Simulation summary

CuCaBaO₃ (C2/m), T/K = 300 by r²SCAN → κL along a in a single 100 nm grain 2.9 W/mK, b-axis κph within one 100 nm crystallite 4.0 W/mK, κL ∥ c (within one 100 nm grain) 2.3 W/mK